Simulation summary

scalar-relativistic Hartree-Fock gives a free pair of neutral hydrogen and germanium atoms (lowest electronic state found, classical scattering by the repulsive part of the potential, by centre-of-mass energy) (remark: not checked against measurements) a momentum-transfer cross section (at 100 eV) of 0.851 Å², a momentum-transfer cross section (at 300 eV) of 0.368 Å², a momentum-transfer cross section (at 1000 eV) of 0.132 Å² and a momentum-transfer cross section (at 3000 eV) of 0.0414 Å².
DFT-PBEsol predicts that Ta3Ga2 [#127] (r2SCAN structure) has a product ρλ of resistivity and mean free path (constant mean free path, along a) of 26.5 ×10⁻¹⁶ Ω m², a product ρλ of resistivity and mean free path (constant mean free path, along c) of 11.7 ×10⁻¹⁶ Ω m² and a product ρλ of resistivity and mean free path (constant mean free path, from the conductivity's mean over directions) of 18.7 ×10⁻¹⁶ Ω m².
r²SCAN+rVV10//rev-vdW-DF2 predicts that the surface reaction CH3CH2CH3_ads → CH3CH2CH2_ads + H_ads on RhAl(110), Al/Rh termination (remark: the same calculation in rev-vdW-DF2 missed its lab check) has an activation barrier from the adsorbed reactant of 0.82 eV and an energy of the transition state relative to the gas-phase reactant of 0.36 eV.
rev-vdW-DF2 predicts that the reaction Mo(N(CH3)2)4(g) + 2 Si2H6(g) → Mo(s) + 4 SiH3N(CH3)2(g) (remark: this method missed its lab check, putting depositions too far uphill) has an electronic reaction energy of -2.94 eV, a reaction free energy with each gas at 1 bar (200 °C) of -3.64 eV, a reaction free energy with each gas at 1 bar (300 °C) of -3.80 eV and a reaction free energy with each gas at 1 bar (400 °C) of -3.95 eV.
DD-r²SCAN predicts that the point defect Ti_i in m-HfO2 (net spin 0 μB at charge +2 and 1 μB at charge +1) (remark: the spin is unsure; a lower electronic state was found; such values missed their lab check) has a vertical emission energy if radiative (electron capture at charge +2) of 1.09 eV and a vertical photoionization energy (electron release from charge +1) of 2.85 eV.
DFT-r2SCAN predicts that a Zn atom (bonded to 4 O; 3.86 Å from the defect) at an O vacancy (charge +2; the missing O was bonded to 3 In and 1 Zn; nearest metals In at 2.4 Å, In at 2.5 Å, Zn at 2.7 Å, In at 2.9 Å and Zn at 3.1 Å) in amorphous 5:1:6 indium-gallium-zinc oxide (remark: not checked against measurements; a learned potential made the glass; without the cell's charged background, about 0.2 eV higher per unit of positive charge; with the core hole its sign may differ) has an initial-state Zn 1s binding-energy shift (relative to its element's mean in the defect-free film) of 0.16 eV and an initial-state Zn 1s binding-energy shift (relative to the same atom without the defect) of 0.11 eV.
r²SCAN-D4/SMD//B3LYP-D4 gives the Si–Si oxidation reaction between the HO2⁻ anion and the Si(SiH3)2(OH)–SiH3 molecular cluster model of silicon in water (1 further explicit water, etchant at 1 mol/L, multistep oxidation) (remark: this method missed its lab check; the vibrations don't confirm a saddle; with so few waters the separated reactants lie too high, so the etchant seems too reactive) a Gibbs energy of the second transition state relative to the separated reactants (Si-O forms, Si-Si breaks, O-O breaks and H transfer, 25 °C) of -16.3 kJ/mol.
optB88-vdW//PBE0-D3(BJ) predicts that the gas-phase reaction MoOF → MoF + O (remark: not checked against measurements) has a reaction enthalpy at 298 K of 691.2 kJ/mol.
LC-ωPBE-D3(BJ)/SMD//B3LYP-D4 predicts that the aqueous oxidation of the Si-H bond of Si(OSiH3)3-H (a cluster model of silicon's native oxide) by HOCl (3 further explicit waters, etchant at 1 mol/L, multistep oxidation) (remark: this method missed its lab check) has a Gibbs energy barrier at 25 °C (largest rise from the reactants or any minimum reached first) of 139.7 kJ/mol and a log10 of the Eyring rate per bond in s⁻¹ (25 °C, 1 mol/L of etchant) of -11.7.
rev-vdW-DF2 on r²SCAN+rVV10 geometries predicts that one F atom on unsupported pristine monolayer WS2 in the 1H phase (at the transition state for passing through) has a net spin moment of 1 μB.
DFT-r2SCAN gives P substituting for Al at the coincidence interface of NiAl(110) with bcc Ta(110) (substituting on the most compressed Al site, one solute atom per 0.70 nm², matched at 2:3 surface cells, rotated by 0°, Ta strained by 0.1% and 0.1%) (remark: not checked against measurements; an idealized interface, with no sites tried inside the Ta) a segregation energy from a substitutional site in bulk NiAl (negative if bound) of -0.12 eV.
DFT-r2SCAN predicts that substitutional Cu on the Al site at the Σ3 (112)[1-10] symmetric tilt grain boundary of CsCl-type IrAl (substituting on the most compressed Al site, one solute atom per 0.88 nm²) (remark: not checked against measurements) has a segregation energy from a substitutional site in bulk IrAl (negative if bound) of 0.39 eV.
r²SCAN+rVV10 gives a C atom (in C2H4O; bonded to O and C, and to 3 W of the surface) of reacted acetic acid (split into C2H4O (on W) and O (on W)) on W(110) (clean surface) (coverage 0.88 per nm²) (remark: other products may be lower) a bond length C-O of 1.50 Å, a bond length C-C of 1.50 Å, a shortest bond length C-W (to the surface) of 2.10 Å, a longest bond length C-W (to the surface) of 2.44 Å and a height above the adsorbate-free surface's top heavy atom of 1.6 Å.
DFT-PBEsol predicts that randomly placed Si atoms on Hf sites in HfSi2 [Cmcm] (5.9 per 100 lattice sites, or 18% of the Hf sites) (remark: many defects may have changed form on relaxing) has a shortest distance from Hf to the nearest Hf of 3.39 Å, a shortest distance from Hf to the nearest Si of 2.59 Å and a shortest distance from Si to the nearest Si of 2.28 Å.
r²SCAN+rVV10 gives the 8-cation-layer α-Al2O3(01-12) slab (corundum, R-3c) in vacuum (indexed on a 4.8 × 4.8 × 13.0 Å cell, at -2% biaxial strain, bare) (remark: not checked against measurements) an in-plane stress along the cell's 4.66 Å edge (of the equally strained bulk crystal, positive if tensile) of -10.51 GPa, an in-plane stress perpendicular to the cell's 4.66 Å edge (of the equally strained bulk crystal, positive if tensile) of -10.69 GPa, an in-plane shear stress magnitude along the cell's 4.66 Å edge (of the equally strained bulk crystal) of 0.01 GPa, a surface stress along the cell's 4.66 Å edge (positive if tensile) of 0.17 N/m, a surface stress perpendicular to the cell's 4.66 Å edge (positive if tensile) of 1.25 N/m and a magnitude of the shear surface stress along the cell's 4.66 Å edge of 0.00 N/m.
rev-vdW-DF2 gives Rh(acac)(cod) adsorbed on Rh(111) precovered with 5.7 NH per nm² (1.57 nm² cell, acac: acetylacetonate, cod: 1,5-cyclooctadiene) a net Bader charge on the adsorbate of -0.04 e, a work function change on adsorption of 0.02 eV and a highest harmonic wavenumber of the adsorbate of 3086 cm-1.
r²SCAN+rVV10 gives the reaction O-H* + MoCl5 → O-MoCl4* + HCl at a full inhibitor layer of bis(dimethylamino)dimethylsilane (bound by SiMe2(NMe2)2 + H* → SiC4H12N* + C2H7N; 0.7 per nm²) on methylated a-SiO2 (SiOCH model) with 2.8 Si-CH3 and 1.4 OH per nm² (1.45 nm² cell) (remark: its electronic state is in doubt; one patch of a glass that a learned potential made; the slab may have a lower form) a reacting H-Cl distance at the transition state of 1.42 Å, a reacting Mo-O distance at the transition state of 2.04 Å, a reacting O-H distance at the transition state of 1.40 Å and a reacting Mo-Cl distance at the transition state of 2.66 Å.
ωB97X-D3(BJ) gives gaseous furan a least positive Hirshfeld charge on one CH group of -0.03 e, a most positive Hirshfeld charge on one CH group of 0.08 e and a Hirshfeld charge on the O atom of -0.09 e.
r²SCAN on r²SCAN+rVV10 geometries predicts that a free-standing (101) film of 6 cation layers cut from polar orthorhombic (Pca21) ZrO2 (polar axis c, with 1 × (OH⁻ added on the positive face and H⁺ added on the negative face) per 37 Å² cell) (remark: not checked against measurements; sensitive to the arrangement of H) has a vacuum level at the polarization's positive face minus that at its negative face of -0.01 eV.
DD-RSH-CAM predicts that the point defect Co_i in hexagonal BN (remark: a lower state may be missing; this method missed its lab check) has a highest stable charge of 2 e and a lowest stable charge of -1 e.
rev-vdW-DF2 gives the reaction CH3C(N)NC(CH2)CHO* + O* → CH3C(N)NC(CH2)CO* + OH* on Cu(111) (remark: this method missed its lab check) an activation barrier from the separately adsorbed reactants of 0.90 eV.
transition-state theory on optB88-vdW//r²SCAN+rVV10 gives MoO2Cl2 adsorbed on a full inhibitor layer of HCOOH (bound by HCOOH → CHO2* + ½ H2; 5.6 per nm²) on clean TiN(100) surface (1.78 nm² cell) (remark: not checked against measurements; with estimated vibrations) a Arrhenius activation energy of molecular desorption (400 °C) of 0.48 eV, a log10 of the rate constant of molecular desorption in s⁻¹ (250 °C) of 11.8 and a log10 of the rate constant of molecular desorption in s⁻¹ (400 °C) of 12.9.
r²SCAN on r²SCAN+rVV10 geometries predicts that an O atom (bonded to H and C; donating an H bond to O) of intact adsorbed acetic acid on Ru(0001) with one hcp-bound O atom per four top-layer Ru atoms (2×2 periodicity) (coverage 0.99 per nm²) has a Bader charge of O (ground state) of -1.24 e, a Bader charge of O (with the core hole, counting its charge) of -0.75 e and an adsorbate's gain of Bader electrons with the core hole (which overstates the charge transfer) of 0.49.
r²SCAN+rVV10 gives the reaction SiCl3* + H* → SiCl2* + HCl(g) (elimination from an adsorbed fragment; the group's Cl leaves with the other site's H, and its Si atom bonds to that site) at the two atoms of one dimer (Ge-SiCl3 and Ge-H) on H-terminated Si(001)-(2×1) except at the reaction site (2.36 nm² cell) a zero-point correction to the activation barrier of -0.06 eV and a zero-point correction to the reaction energy (to the separated products) of -0.06 eV.